{"formula": "AlCuBe4", "sg": "F-43m", "xc": "revPBE", "density of states within about 0.2 eV of the Fermi energy [states/eV per atom]": 0.138}
{"formula": "PdCo2RuGe2", "sg": "P-6m2", "case": "at 10 GPa", "xc": "GGA-PBE", "remark": "doubtful", "density of states within about 0.2 eV of the Fermi energy [states/eV per atom]": 1.080, "degree of spin polarisation around E_F [%]": -39.55, "largest atomic spin magnetic moment [μB]": 0.864}
{"formula": "SnZnSe2", "sg": "Pm", "xc": "GGA-PBEsol", "density ρ [g cm⁻³]": 5.524, "average nearest-neighbor distance ⟨d_NN⟩ [Å]": 2.529, "unit-cell parameter a [Å]": 4.039, "b lattice parameter [Å]": 4.122, "lattice constant c [Å]": 6.457, "angle β between the conventional lattice vectors a and c [degrees]": 107.0}
{"formula": "Cd2SSe", "sg": "P3m1", "case": "-4.5% biaxial strain in the (0001) plane", "xc": "HSE06@PBE", "theoretical direct gap E_g,dir [eV]": 1.405}
{"formula": "GeSi11", "sg": "Cm", "xc": "Tersoff (force field)", "Debye temperature from elastic wave velocities [K]": 545.3}
{"formula": "ordered GeS0.5Te0.5", "sg": "P4/nmm", "case": "at 3 GPa", "xc": "r2SCAN meta-GGA", "theoretical energy gap [eV]": 0.00}
{"formula": "CoLi4F7", "sg": "F-43m", "xc": "GGA-PBEsol", "largest atomic spin magnetic moment [μB]": 3.125}
{"formula": "Pt2SbAs", "sg": "P-6m2", "case": "-2% biaxial strain in the (0001) plane", "xc": "GGA-PBEsol", "ε_⊥ (normal to the (0001) plane) [%]": 2.253}
{"formula": "NbTi2HfN4", "sg": "P2/m", "xc": "PET-OMat-S (machine-learned potential)", "remark": "without LO-TO splitting", "highest-frequency Γ mode without LO–TO splitting [1/cm]": 548}
{"formula": "Fe3NiC4", "sg": "Cm", "xc": "GGA-PBE", "remark": "doubtful", "unit-cell parameter a [Å]": 7.421}
{"formula": "GeSi4C7", "sg": "P-6", "case": "+0.75% shear strain between [11-20] and [1-100]", "xc": "PBE+D3(BJ)", "average nearest-neighbor distance ⟨d_NN⟩ [Å]": 1.673, "smallest first-neighbour distance of germanium [Å]": 1.944, "maximum first-shell bond length around germanium [Å]": 1.952}
{"formula": "B2 AlRu", "sg": "Pm-3m", "xc": "RPBE", "density of states within about 0.2 eV of the Fermi energy [states/eV per atom]": 0.841, "mean carrier speed at the Fermi energy [10⁵ m/s]": 5.296}
{"formula": "gallium tantalate", "sg": "P1", "xc": "TPSS", "remark": "doubtful: it includes the strain energy of another functional's geometry", "E_f [eV atom⁻¹]": -2.32}
{"formula": "ordered Hg0.5Zn0.5", "sg": "P4/mmm", "xc": "GGA-PBE", "softest optical mode frequency at q = 0 (negative if unstable) [1/cm]": 45.29}
{"formula": "Cu7InO4", "sg": "P2/m", "xc": "SevenNet-l3i5 (machine-learned potential)", "softest optical mode frequency at q = 0 (negative if unstable) [1/cm]": 49.01}
{"formula": "CoPtSi2", "sg": "P4mm", "xc": "PET-OMat-S (machine-learned potential)", "softest optical mode frequency at q = 0 (negative if unstable) [1/cm]": 126.8}